DFT results

Q: What does r2SCAN+rVV10 give for MoF6 adsorbed on fully OH-covered 4H-SiC(0001) with one OH on each top Si site (surface cell area 0.98 nm²) (remark: an electron probably moves on adsorption; on the hexagonally stacked one of this polytype's two terraces)?
A: The minimum interatomic distance between F of the adsorbed molecule and H of the substrate surface is 2.16 Å and the net Bader charge on the adsorbed molecule is -0.13 e.